Simulation summary

Q: What does HSE06 give for interstitial H near the Ge(110)/GeO2 interface (depth of 1.3 Å in amorphous GeO2 from interface 2, 1 O neighbor(s) in charge state +1, 1 O neighbor(s) in charge state -1) (remark: one site in one model)?
A: The net spin polarization N↑ − N↓ in charge state +1 is 0.00 Bohr magnetons, the shortest interatomic distance from the H atom to a bonded neighbour, O, charge state +1 is 1.016 Å and the IAO atomic charge of H for the defect in charge state +1 is 0.40 e.

Q: What does r2SCAN+rVV10 give for the etch step (*Si)GeF3 + HF(g) → *SiH + GeF4(g) (HF breaking the last Ge-Si back bond; once the site has reacted with 2 HF) on (2×1)-reconstructed Si0.5Ge0.5(100) surface with each dimer atom terminated by one hydrogen atom (initial d(Ge-F) = 1.73, 1.75, 1.75 Å and d(Ge-Si) = 2.39 Å at the reacting Ge, 2.39 Å bond broken, cell area 1.22 nm²) (remark: one random arrangement of the alloy)?
A: The change in outward dipole moment per cell from the initial surface to the transition state is -0.08 e Å, the q_Hirshfeld(reacting Si, TS) is 0.04 e, the q_Hirshfeld(reacting Ge, TS) is 0.56 e, the q_Hirshfeld(reacting F, TS) is -0.16 e and the q_Hirshfeld(reacting H, TS) is 0.02 e.

Q: What does rev-vdW-DF2 give for HI* → H* + I* on Cl-precovered Ru(0001) (6.9 Cl/nm²) (1.02 nm² surface supercell) (remark: not checked against measurements)?
A: The energy of reaction with all species adsorbed separately is -1.24 eV.

Q: What does rev-vdW-DF2 give for the reaction Si2H6* → SiH3SiH2* + H* on Co/Si-terminated CoSi(100) precovered with 3.4 CH2CHCH2 per nm² (1.17 nm² cell) (remark: not checked against measurements; the layer rearranges into a higher form than its reference, and a lower one may exist; an adsorbed state may be short-lived; it may split as it lands)?
A: The energy of reaction with all species adsorbed separately is 0.06 eV.

Task: estimate the RPBE//rev-vdW-DF2 result for Pt(CH2CHCH2)2* scission to Pt(CH2CHCH2)(CH2CHCH)* + H* on Si-terminated PtSi (011) (axis convention b < a < c) precovered by 17.7 Pt nm⁻² (1.58 nm² surface supercell) (remark: DFT didn't follow the whole path).
Answer: TS energy vs. gas-phase reactant -0.07 eV

Task: estimate the PBE0-D4//rev-vdW-DF2 result for solid Ga(C8H14NO)(NMe2)2 (C8H14NO has SMILES CC([O-])=CC(C)=NC(C)C) (molecular crystal, space group P21/c, 4 formula units per primitive cell) (remark: the same calculation in rev-vdW-DF2 missed its lab check on differences between like compounds).
Answer: subl. enthalpy (298 K) 101.3 kJ mol⁻¹

Task: estimate the HSE06 result for the germanium–zirconium complex (Ge_Al–Zr_Al) in corundum (Al2O3) (charge -1, spin 1/2, about C3 symmetry, nucleus: O with 4 Al at 1.86 to 1.98 Å, 3.03 Å from the atom with the most spin, mean of 3 alike).
Answer: ¹⁷O isotropic hyperfine coupling constant -18.4 MHz, uniaxial hyperfine constant b of the oxygen-17 nucleus (A∥ = a + 2b) -2.25 MHz, CQ(¹⁷O) 2.25 MHz, ηQ 0.42, Voronoi atomic spin population ρ 0.027 electrons and PAW-sphere s spin population of the atom 0.002 electrons

Q: What does transition-state theory on HSE06-D3(BJ)//r2SCAN+rVV10 give for the etch step (*N)Si(OH)3 + H2O(g) + H2O(g) → *NH + H2O(g) + Si(OH)4(g) (H2O breaking the last Si-N back bond, with a second H2O as the proton's relay; once the site has reacted with 2 H2O) on OH/NH-terminated β-Si3N4(0001) (6.0 OH/nm², 6.0 NH/nm²) (1.50 nm² supercell) (remark: r2SCAN+rVV10 missed its lab check on barriers; a higher saddle may lie on the way; the reference surface relaxed to a lower form; the surface is metastable, as it has a lower form)?
A: The log₁₀ of the surface reaction rate constant k (s⁻¹) from the adsorbed state at 25 °C is -22.5, the log₁₀ of the surface reaction rate constant k (s⁻¹) from the adsorbed state at 250 °C is -8.4 and the log₁₀ of the surface reaction rate constant k (s⁻¹) from the adsorbed state at 600 °C is -1.0.

Task: estimate the r2SCAN with HSE06 band edges result for a rhenium dopant on an indium site (Re_In) in ordered In0.25Al0.75P (space group P-43m) (atomically ordered alloy).
Answer: most positive stable charge state 2 e and lower limit of the stable charge states -1 e

Q: What does r2SCAN+rVV10 give for the reaction O-SiH(NMe2)(OH)* + H2O → O-SiH(OH)2* + HNMe2 (co-reactant's ligand exchange; following O-H* + SiH(NMe2)3 → O-SiH(NMe2)2* + HNMe2 and then O-SiH(NMe2)2* + H2O → O-SiH(NMe2)(OH)* + HNMe2; the grafted Si is bonded to one O of the surface) on α-cristobalite SiO2(101) surface with 4.9 single silanol groups/nm² (1.63 nm² surface cell)?
A: The change in zero-point energy from the adsorbed initial state to the transition state is 0.05 eV, the ZPE correction to the TS energy (relative to separated reactants) is 0.15 eV, the ZPE correction to E_ads (before reaction) is 0.11 eV and the zero-point energy correction to the reaction energy (separated reactants to separated products) is 0.07 eV.

Task: estimate the rev-vdW-DF2 result for subsurface N_i in Al3Ta(110) (Al termination) (least tightly bound of 3 adsorbed N per cell (4.3 per nm²), incorporated at its most favorable site up to 2.15 Å into the slab, with the others kept on the surface).
Answer: N z-coordinate relative to the top atoms of the clean slab (positive towards vacuum) -0.77 Å, closest nitrogen–aluminum contact distance 1.86 Å, closest nitrogen–tantalum contact distance 2.02 Å, shortest distance from this nitrogen atom to another nitrogen atom of the layer 2.79 Å and Bader effective charge of N -2.13 e

Task: estimate the HSE06 (partly with r2SCAN force constants) + T-matrix and Boltzmann transport result for a silver dopant on an indium site (Ag_In) in ZnInGaO4 (space group R3m) (ordered configuration, charge state 0, spin S = 2/2, n_def = 1 × 10²⁰ cm⁻³) (remark: the same calculation in r2SCAN missed its lab check; leaves out scattering by the defect's spin or reorientation; the change in the bonds probably reaches beyond the atoms calculated; the real, disordered material conducts heat much less well).
Answer: mean inverse phonon lifetime at 0.5 THz from defect-induced force-constant changes alone 0.0099 ns⁻¹, mean inverse phonon lifetime at 1 THz from defect-induced force-constant changes alone 0.15 ns⁻¹, mean inverse phonon lifetime at 1.5 THz from defect-induced force-constant changes alone 0.98 ns⁻¹, mean inverse phonon lifetime at 2 THz from defect-induced force-constant changes alone 2.3 ns⁻¹, mean inverse phonon lifetime at 3 THz from defect-induced force-constant changes alone 56 ns⁻¹ and mean inverse phonon lifetime at 4 THz from defect-induced force-constant changes alone 9.9 ns⁻¹

Q: What does r2SCAN give for a Zn atom (bonded to 4 O; 2.36 Å from the defect) at interstitial H (charge +1; as a hydroxyl; nearest metals Zn at 2.4 Å, Zn at 2.5 Å, In at 2.6 Å, In at 2.9 Å and Zn at 2.9 Å) in amorphous In-Zn-O with In:Zn = 1:3 (remark: such values missed their lab check; a learned potential made the glass; includes a lasting rearrangement of the glass)?
A: The zinc-67 quadrupolar coupling C_Q is 25.7 MHz and the asymmetry parameter η of the electric field gradient tensor is 0.41.

Task: estimate the r2SCAN+rVV10 on r2SCAN geometries result for an Ni atom inserted into amorphous Hf2Si2O5N2 (charge q = +3, EF − E_VBM = Eg/2, mean of the per-cell minimum-energy sites) (remark: not checked against measurements; a learned potential made the glass; charge or spin leaves the guest in some cells).
Answer: dissolution energy relative to bulk Ni 3.15 eV and insertion energy relative to an isolated Ni atom -1.70 eV

Task: estimate the harmonic transition-state theory on RPBE//rev-vdW-DF2 result for the dissociation of Al(CH3CH(CH2)CH3)Cl2* into Al(CH3CH(CH2)CH3)Cl* and Cl* on Al-terminated NiAl(100).
Answer: log10 of the forward rate coefficient in s⁻¹ at 200 °C 11.1, log10 of the forward rate coefficient in s⁻¹ at 300 °C 11.5, log10 of the forward rate coefficient in s⁻¹ at 400 °C 11.7, common logarithm of the rate constant of the back reaction in s⁻¹ per site, at 300 °C and unit coverages 10.6 and log10 of the fraction of gas-phase collisions with the surface that lead to reaction at 300 °C 0.0

Q: What does PBEsol on HSE06 geometries give for the beryllium–beryllium complex (Be_B–Be_B) in h-BN (space group P63/mmc) (experimental lattice constants, charge state 0, spin S = 1, near-C1 point symmetry)?
A: The N↑ − N↓ summed over all B atoms is 0.05 electrons, the N↑ − N↓ summed over all Be atoms is 0.04 electrons and the N↑ − N↓ summed over all N atoms is 1.92 electrons.

Q: What does HSE06 on r2SCAN geometries give for an O atom (bonded to 4 In at 2.13 to 2.64 Å) in amorphous In-Ga-O with In:Ga = 3:1 (quenched sample no. 8, free of defects) (remark: such values missed their lab check; a learned potential made the glass)?
A: The C_Q(¹⁷O) is 4.47 MHz.

Q: What does r2SCAN give for the V_Al–I complex in IrAl (space group Pm-3m) (iodine with 8 Ir and 6 Al in its coordination shell) (remark: the real crystal is probably full of vacancies, unlike this ideal one; rough, from a coarse k-mesh)?
A: The V_rel is 15.8 Å3.

Task: estimate the DD-r2SCAN result for Y on Hf's site next to Y on Hf's site in HfSiO4 (space group I41/amd) (in its lowest form at each charge) (remark: the supercell may bias an open shell's anisotropy; not checked against measurements).
Answer: linear strain dependence of the formation energy under in-plane biaxial tension on (001), defect charge -1, Fermi level pinned at the valence band edge -400 meV/%, dE_f/dε for uniaxial stress ∥ [100] (ε > 0 in tension, q = -1, EF = E_VBM, min. over orientations) -212 meV/% and strain coefficient of the formation energy (tension positive) for uniaxial loading along [100] with free lateral relaxation, most positive over orientations, charge -1, Fermi level at EV -167 meV/%

Task: estimate the PBEsol result for Ru at the Σ5 (001) twist grain boundary in fcc Ir (1 solute atom per 0.74 nm²) (remark: only its sign in r2SCAN was checked against measurements).
Answer: effect of solute on work of separation, per solute atom, Rice-Wang (positive = cohesion-enhancing, negative = embrittling), ground-state solute site on either fracture surface -0.02 eV

Q: What does harmonic transition-state theory on optB88-vdW//rev-vdW-DF2 give for W(CH3)6(ads) → W(CH3)5(ads) + CH3(ads) on Si-terminated WSi2(112) (tetragonal phase) precovered with 6.4×10¹⁴ Cl atoms/cm² (1.24 nm² surface supercell) (remark: the same calculation in rev-vdW-DF2 missed its lab check on clean surfaces' barriers; the surface itself rearranges; an adsorbed state may be short-lived; only a state on top of the layer, and a chemisorbed one may have been missed; the layer has a lower arrangement that the search missed; the layer rearranges into a higher form than its reference, and a lower one may exist; may include a further rebuilding of the surface; no saddle, as the path falls straight to the products; may be too fast, as any rise to the separated fragments isn't counted; further bonds break past the saddle)?
A: The log10 of the forward rate coefficient in s⁻¹ at 200 °C is 11.5, the log10 of the forward rate coefficient in s⁻¹ at 300 °C is 11.5 and the log10 of the forward rate coefficient in s⁻¹ at 400 °C is 11.5.

Task: estimate the optB88-vdW on rev-vdW-DF2 geometries result for an ordered monolayer of the alcohol C12H26O (R-OH → RO* + ½ H2, R = dodecyl) on Au(111) (clean surface) (coverage 4.58 molecules nm⁻², 1 per surface cell) (remark: this kind of calculation missed its lab check; such changes were mostly too negative; noisy by about 0.05 eV; without the herringbone reconstruction).
Answer: Φ_coated − Φ_uncoated -0.88 eV

Task: estimate the r2SCAN on r2SCAN+rVV10 geometries result for reacted NH3 (turned into NH4 (with H from the slab, with no bond to the surface)) on AlN(0001) with OH (θ = 3/4) and H2O (θ = 1/4) coadsorbed on separate top-layer Al atoms (1.00 nm⁻² coverage) (remark: the slab has an unscreened polarization field; the surface is metastable, as it has a lower form; other products may be lower).
Answer: vacuum-level shift upon adsorption (vs. the adsorbate-free surface) -0.82 eV

Task: estimate the optB88-vdW//rev-vdW-DF2 result for AlH(CH3) adsorbed on Al-terminated RuAl(100) precovered with 2.5 Me-amd per nm² (1.61 nm² cell, Me-amd: N,N'-dimethylacetamidinate) (remark: the same calculation in rev-vdW-DF2 missed its lab check on clean surfaces; the clean surface's cell may differ in width).
Answer: ΔE_ads relative to the clean surface (positive = weaker adsorption) -0.11 eV